DFT results

According to LDA, wurtzite Al0.75Sc0.25N with Ga on 8.33% of the cation sites ((0001) film at -3% biaxial strain, one quasi-random Al32Sc12Ga4N48 cell) (remark: not checked against measurements) has an ε11^S (static, ⊥ c) of 9.30 and a static dielectric tensor component ε33 at fixed strain of 11.04.
According to r2SCAN-D4//ωB97X-D3(BJ), the gas-phase ion-pair formation e⁻ + Mo(O)EtCl → MoOCl⁻ + C2H5⁺ + e⁻ (remark: not checked against measurements; a ground state's spin is unsure) has a thermochemical threshold at 0 K of 9.43 eV.
At the CCSD(T)//ωB97X-D3(BJ) level, the gas-phase EI fragmentation pathway AlH2 + e⁻ → AlH + H⁺ + 2e⁻ (remark: not checked against measurements) shows a thermochemical threshold at 0 K of 15.63 eV.
At the r2SCAN+rVV10 level, (dimethylamino)trimethylsilane adsorbed on non-crystalline Al2O3 with an areal fluorine density of 7.2 atoms nm⁻² (supercell area of 1.11 nm²) (remark: not checked against measurements; one patch of a glass that a learned potential made; the slab has a lower form) shows a non-dissociative adsorption energy (negative if bound) of -1.91 eV.
At the BEEF-vdW on rev-vdW-DF2 geometries level, an ordered monolayer of the thiol C18H38S (R-SH → RS* + ½ H2, R = octadecyl) on clean TiN(100) surface (3.2 molecules/nm², 2 per cell) (remark: not checked against measurements) shows an average reaction energy per adsorbate (uncoated surface and gas as reference, negative = favourable) of -2.02 eV and a work function Φ of the uncoated substrate of 3.14 eV.
At the r2SCAN+rVV10 level, wurtzite AlN with In on 50% of the cation sites (stress-free, one quasi-random Al24In24N48 cell) shows a cell volume per cation of 25.41 Å³, a c/a ratio of 1.610 and a ⟨u⟩ of 0.3800.
At the r2SCAN level, wurtzite ZnO doped with 8.33% Cd on the cation sites (zero stress, one Zn44Cd4O48 special quasirandom structure (SQS)) (remark: not checked against measurements) shows an a of 3.267 Å and a c-axis length of 5.249 Å.
At the harmonic transition-state theory on RPBE//rev-vdW-DF2 level, loss of the cyclic CH2CHCHCHCHCH ligand from adsorbed Ru(cyclo-CH2CHCHCHCHCH) to the Ru(10-15) surface, leaving Ru* (remark: DFT didn't follow the whole path) shows a log10 of the forward rate constant in s⁻¹ at 200 °C of -2.4, a log10 of the forward rate constant in s⁻¹ at 300 °C of 0.2, a log10 of the forward rate constant in s⁻¹ at 400 °C of 2.1 and a log10 of the reverse reaction rate per site in s⁻¹ at unit coverages and 300 °C of 0.3.